First-principles data

* Sc$_{4}$AsSb$_{2}$Bi [P2/m, monoclinic], neutral As antisite on the Bi site (AsBi), 32-atom simulation cell: WC average DOS within approximately ±0.4 eV of the Fermi level 0.219 states/eV per atom
* CsAgS$_{3}$ (110) [C2/c, monoclinic], 10.3 Å slab: r²SCAN (remark: doubtful: a label or description may not fit the structure that was computed) VBM depth below vacuum 5.0 eV
* AgInSn$_{2}$ [P4/mmm, tetragonal], Pb on the Ag site (PbAg), 1 of 9 replaced: mBEEF average DOS within approximately ±0.4 eV of the Fermi level 0.398 states/eV per atom
* BaCaZn (101) [P4/nmm, tetragonal], 11.1 Å slab: v2-sregTM workfunction 2.9 eV
* CoNi3Cu2 [Pmn21], (100) surface, 3.7 Å film: HSE03 theoretical E$_{gap}$ 0.0 eV
* Na$_{3}$H$_{2}$I, film, in (100) orientation,, roughly 9 angstroms thick, using the ordered phase's crystallographic axes, outermost sodium atoms replaced by rubidium: HISS theoretical minimum direct energy gap 3.926 eV
* Ru$_{3}$GaAl$_{2}$ [Cmmm, orthorhombic], neutral Ga antisite on the Al site (GaAl), 24-atom simulation cell: HSE average DOS within approximately ±0.4 eV of the Fermi level 0.611 states/eV per atom
* SiS$_{2}$ (010) [Pna2$_{1}$, orthorhombic], 11.6 Å slab: GAM surface energy 0.5 J/m2
* vysotskite (PdS) [P42/m], Zr substituting for Pd (site 3 of 3), 1 in 16: r²SCAN theoretical largest energy gap near the Fermi level 0.207 eV, theoretical electronic gap between occupied and empty levels 0.000 eV [observed: PdS (P42/m): band gap 1.6 eV (approximate, n-type)]
* Pt$_{5}$Al [P$\bar{6}$2m, hexagonal]: PET-OMat-S (machine-learned potential) cell volume per atom 15 A^3/atom
* Ge2Si9C [Cm], P substituting for Si (site 3 of 5), 1 in 36: r²SCAN theoretical largest energy gap near the Fermi level 0.634 eV, theoretical electronic gap between occupied and empty levels 0.000 eV
* NbFe$_{3}$Ga$_{2}$ (10$\bar{1}$0) [P$\bar{3}$m1, trigonal], 7.1 Å slab: r²SCAN average DOS within approximately ±0.2 eV of the Fermi level 0.706 states/eV per atom, spin polarization near E$_{F}$ -29.70 %, highest spin magnetic moment among all atomic sites 2.737 μ_B
* Mn$_{3}$Ga (10$\bar{1}$0) [P6$_{3}$/mmc, hexagonal], 8.8 Å slab: HSE (remark: not the ground state) average DOS within approximately ±0.2 eV of the Fermi level 0.391 states/eV per atom, spin polarization near E$_{F}$ -30.48 %, highest spin magnetic moment among all atomic sites 3.946 μ_B
* BaRh6Si4 [P-6m2], Sn substituting for Si (9-fold site), 25% Sn: PBEsol+DMFT largest screened d-shell local moment in the paramagnetic phase 0.046 μ_B, maximum instantaneous local moment of a d shell 1.165 μ_B
* ScInAlN$_{3}$ (010) [C2/c, monoclinic], 4.7 Å slab: HSE (remark: doubtful) workfunction 4.9 eV
* V$_{2}$CoGa [P4/mmm, tetragonal], Ru on the Co site (Ru$_{\mathrm{Co}}$), 1 of 8 replaced: GGA-PBEsol average DOS within approximately ±0.4 eV of the Fermi level 1.055 states/eV per atom, spin polarization near E$_{F}$ 0.66 %, M$_{tot}$ per cell 1.498 μ_B, highest spin magnetic moment among all atomic sites 0.468 μ_B
* TaNiGe [P$\bar{6}$2m, hexagonal], neutral Ni antisite on the Ge site (NiGe) (next to 6 Ni and 3 Ta), 27-atom simulation cell: r²SCAN average DOS within approximately ±0.4 eV of the Fermi level 0.578 states/eV per atom
* In$_{6}$N$_{3}$PAs$_{2}$ [P31m, trigonal]: r2SCAN+D4 cell volume per atom 21 A^3/atom
* AgMnTiS$_{4}$ [Imma, orthorhombic], neutral S antisite on the Ag site (SAg), 28-atom simulation cell: GGA-PBEsol mean outward relaxation of the nearest neighbours around the defect -0.067 Å, max. displacement of host atoms 0.376 Å
* In3Ga2As3Sb2 [I-4m2], neutral Ga vacancy, 30-atom cell, from the pure elements: r²SCAN formation energy E$_{f}$ 2.9 eV
* Ge$_{11}$Si [R3, rhombohedral], neutral Ge vacancy defect (VGe) (site 3 of 7), 48-atom supercell, Si-rich conditions: AM05 (remark: doubtful: it includes the strain energy of another functional's geometry) formation energy E$_{f}$ 2.4 eV
* K2LiGaF6 [Fm-3m], Zn substituting for Ga, 1 in 4: GGA-PBEsol M$_{tot}$ per cell 1 μ_B, highest spin magnetic moment among all atomic sites 0.247 μ_B
* CsVSe$_{3}$ [C222$_{1}$, orthorhombic]: MACE-MPA-0+D3(BJ) (machine-learned potential) E$_{form}$ -0.9 eV atom⁻¹
* AlSnO$_{3}$ [P$\bar{3}$1m, trigonal]: HISS electron band mass 0.40 mₑ
* Sc4PtCu2Al [R-3m], (11-20) surface, 4.6 Å film: r²SCAN average DOS within approximately ±0.2 eV of the Fermi level 0.989 states/eV per atom
* YTaN2 [R-3m], (10-10) surface, 5.6 Å film: GGA-PBEsol workfunction 3.7 eV
* Zr$_{2}$TaRh [P4/mmm, tetragonal]: WC average DOS within approximately ±0.2 eV of the Fermi level 0.886 states/eV per atom, average electron speed at the Fermi level 3.619 10⁵ m/s
* NbCoCuIn (110) [F$\bar{4}$3m, cubic], 6.5 Å slab: HISS+SOC theoretical E$_{gap}$ 0.0 eV
* IrCo$_{2}$Cu$_{2}$Al$_{5}$ (010) [C2/m, monoclinic], 4.0 Å slab: r²SCAN average DOS within approximately ±0.2 eV of the Fermi level 0.540 states/eV per atom
* HfZr$_{2}$TiTe$_{8}$ [P2/m, monoclinic]: rVV10 E$_{form}$ -0.8 eV atom⁻¹
* AsP3, sheet: r2SCAN+rVV10 (remark: doubtful) VBM depth below vacuum 6.0 eV
* BaFeSi3 [I4mm], (100) surface, 10.6 Å film: MACE-MPA-0 (machine-learned potential) surface energy 0.9 J/m2